DFT results

DFT-LDA gives CdGa2SnAs4 (space group I-42m) (remark: without LO-TO splitting) a highest phonon wavenumber at q = 0 (without LO–TO splitting) of 248 cm⁻¹.
HSE06 hybrid DFT predicts that ScZr5 (space group P-62m) has a calculated energy gap of 0.00 eV.
DFT-LDA predicts that BaNi (space group P63/mmc) has a calculated energy gap of 0.00 eV.
r2SCAN meta-GGA gives Ge3Si2 (space group R-3m) ((0001) in-plane biaxial strain of +1.5%) a frequency of the lowest Γ-point optical mode (negative values denote imaginary frequencies) of 55.83 cm⁻¹.